Q: What does HISS give for BaZnGa in P-6m2, #187?
A: The wavenumber of the lowest-lying optical phonon at the Brillouin zone centre (negative if imaginary) is 77.52 1/cm.

Q: What does hybrid DFT (HSE06) give for SrAg2O2 in P-3m1?
A: The wavenumber of the lowest-lying optical phonon at the Brillouin zone centre (negative if imaginary) is 77.00 1/cm.